| Crystal | Symmetry | Case | Method | Surface formation energy [J m⁻²] |
|---|---|---|---|---|
| SnGe2 | I41/amd | (107) surface | r²SCAN | 0.89 |